{"formula": "the aqueous equilibrium [WO3(OH)]⁻ + Cl⁻ + H2O + H⁺ ⇌ [WO2Cl(OH)2(H2O)]⁻", "xc": "DLPNO-CCSD(T)/CBS//B3LYP-D4 plus ωB97M-V/SMD solvation with no outer waters and a literature proton hydration energy", "remark": "not checked against measurements, and ωB97M-V/SMD's mean absolute error on binding constants is 8.1 log units", "logarithm of the equilibrium constant (log_10 K) at 25 °C": 5.7}